Calculated properties

Sn(OMe)4 adsorbed on bare Cu(111) (coverage 1.14 per nm², intact) was studied in rev-vdW-DF2 (remark: partly dissociated, with a bond stretched by over 18%), where its shortest bond from adsorbate Sn to surface Cu equals 2.50 angstrom.